Simulation summary

Task: estimate the SCAN+rVV10 result for ZrWGe₂Si₂ (C2/m, monoclinic) (at p = 2.5 GPa).
Answer: electronic density of states near the Fermi level (within about 0.2 eV) 0.292 states/eV per atom

Q: What does r2SCAN give for CrNi₂Rh (P4/mmm, tetragonal) (remark: doubtful)?
A: The atomic volume is 12.0 A^3/atom.

Q: What does PBEsol give for dimolybdenum phosphide (I4/mcm, tetragonal)?
A: The lowest Γ-point phonon frequency excluding acoustic modes (imaginary reported as negative) is 142.2 1/cm.

Q: What does r2SCAN give for ZrPdSi (Pnma, orthorhombic) (at p = 2 GPa)?
A: The longest Si bond length in the first coordination shell is 2.824 angstrom and the change in cell volume is -1.139 %.

Q: What does HSE06 give for Al₃AsS₃ (Cm, monoclinic)?
A: The avg. NN distance at the Al site (4 neighbors) is 2.331 angstrom.

Q: What does r2SCAN give for rock-salt potassium bromide (uniaxial strain ∥ [111]: +3%, transverse dimensions constant)?
A: The E_strained − E_unstrained is 1.380 meV per atom and the applied uniaxial stress (σ > 0 for tension) is 0.686 GPa.

Task: estimate the RPA@r²SCAN result for AgAuSn (F4̄3m, cubic).
Answer: heat of formation -0.01 eV per atom

Task: estimate the EV93 result for BaCaHgP₂ (Cmc2₁, orthorhombic).
Answer: theoretical bandgap energy 0.95 eV